[r2SCAN] RbNbCl6 (C2/m): V/N = 29 Å³/atom
[PBEsol] ordered Sr5N2Se0.5S1.5 (P1): V/N = 25 Å³/atom
[rVV10] C7H6N4Se3 (P-1): V/N = 13 Å³/atom
[MACE-MPA-0 (machine-learned potential)] VTi2Si3C6 (P3m1), under uniaxial strain of +2% in the [11-20] direction: V/N = 12 Å³/atom